First-principles data

| compound | system | theory | remark | energy of the transition state less that on the clean surface, both relative to the gas [eV] |
|---|---|---|---|---|
| hydrogen loss from adsorbed (CH3)3CNH2 ((CH3)3CNH2* → CH3C(CH2)(CH3)NH2* + H*) on the Ru(0001) slab carrying 1.9 preadsorbed C5H4Me groups per nm² | supercell area of 1.59 nm² | rev-vdW-DF2 | this method missed its lab check on clean surfaces' barriers; the clean surface's cell may differ in width | 0.46 |